DFT results

Task: estimate the r2SCAN result for Zr3PdAl3Si2 (P-62m).
Answer: shear modulus 63.8 GPa, Young's modulus 166 GPa, Poisson ratio 0.30, density 5.63 g/cm³, hydrostatic bulk modulus 141 GPa and universal anisotropy index 0.68

Task: estimate the r2SCAN result for Sr$_3$Cu$_4$As$_4$ (P$\bar{3}$m1, no. 164).
Answer: mean Bader basin volume (Sr) 18.8 Å³, mean Bader basin volume (Cu) 16.8 Å³ and mean Bader basin volume (As) 28.4 Å³

Task: estimate the r2SCAN result for CoPtZnAl (F-43m).
Answer: volume 13.2 Å³ per atom

Q: What does HSE06 give for HgAl$_2$O$_4$ (I$\bar{4}$, no. 82)?
A: The theoretical least direct gap is 3.68 eV, the theoretical band gap with spin-orbit coupling is 2.98 eV and the theoretical least direct gap with spin-orbit coupling is 3.63 eV.

Q: What does r²SCAN+rVV10 give for Sb$_5$Se$_5$S$_2$ (C2/m, no. 12)?
A: The permittivity at 633 nm (ε1) is 8.6 and the permittivity at 633 nm (ε2) is 17.

Q: What does r²SCAN+rVV10 shifted to the HSE06 gap give for MgPSe$_2$S (C2/m, no. 12)?
A: The refractive index at 589 nm (nearly perpendicular to the ab plane) is 2.31, the refractive index at 589 nm (at 4° from a) is 2.66 and the refractive index at 589 nm (along b) is 2.70.

Q: What does r²SCAN+U give for Ca$_2$CrVO$_7$ (Cm, no. 8)?
A: The elastic constant (C11) is 146 GPa, the elastic constant (C12) is 55.0 GPa, the elastic constant (C13) is 68.2 GPa, the elastic constant (C22) is 98.8 GPa, the elastic constant (C23) is 67.0 GPa and the elastic constant (C33) is 114 GPa.

Q: What does r²SCAN+rVV10 give for Ag$_4$SeS (I4$_1$md, no. 109)?
A: The hole mass (in the ab plane) is 0.89 m_e and the hole mass (along c) is 1.3 m_e.

Q: What does r2SCAN give for TiRh2Zn (Fm-3m)?
A: The bulk modulus is 214 GPa.

Task: estimate the r2SCAN result for Ba$_2$Au$_4$AlSi$_3$ (P$\bar{4}$m2, no. 115).
Answer: mean Bader charge (Ba) 1.28 e, mean Bader charge (Au) -1.22 e, mean Bader charge (Al) 1.59 e and mean Bader charge (Si) 0.25 e

Q: What does r²SCAN shifted to the HSE06 gap give for Li$_2$NiP$_2$S$_6$ (P312, no. 149)?
A: The refractive index at long wavelengths is 2.34, the electronic permittivity is 5.49, the refractive index at 589 nm is 2.46, the birefringence at long wavelengths is 0.304, the birefringence at 589 nm is 0.353 and the Abbe number is 14.

Q: What does r2SCAN give for Zr$_2$CoIrSb$_2$ (Pm, no. 6)?
A: The electrons per atom (filled shells, Sb 5s) is 1.5, the band centre from the valence band top (filled shells, Sb 5s) is -10.06 eV, the electrons per atom (filled shells, Sb 5p) is 3.6 and the band centre from the valence band top (filled shells, Sb 5p) is -3.47 eV.